According to PBEsol, interstitial O in the stack W(110)/amorphous Al2O3/W(110), with 6.2 additional O/nm² (electrode side of interface 1, 3.3 Å from the interface, 8.8×10¹³ /cm²) (remark: one site in one model; only its sign was checked against measurements) has a shift of the electron barrier (positive if the effective work function rises) of 0.00 eV. At the RPBE//rev-vdW-DF2 level, the reaction MoBr4(g) + 4 SiH4(g) → MoSi2(s) + 2 SiBr2(g) + 8 H2(g) (remark: this method missed its lab check, putting depositions too far uphill) shows an electronic reaction energy of -0.62 eV, a reaction free energy with each gas at 1 bar (200 °C) of -3.55 eV, a reaction free energy with each gas at 1 bar (300 °C) of -4.10 eV and a reaction free energy with each gas at 1 bar (400 °C) of -4.66 eV. According to HSE06, interstitial H in alpha-quartz SiO2 [P3221] (net spin 0 μB at charge +1 and 1 μB at charge 0) (remark: one charge is never the lowest (negative U)) has a transition level above valence band (+1/0) of 5.58 eV and a transition level below conduction band (+1/0) of 2.24 eV. At the RPBE-D3//r²SCAN+rVV10 level, AlCl3 on the bare (11-20) face of 4H-SiC (molecularly adsorbed at 0.93 per nm²) (remark: the same calculation in r2SCAN+rVV10 missed its lab check) shows an adsorption energy (against half a free Al2Cl6 molecule) of -2.69 eV.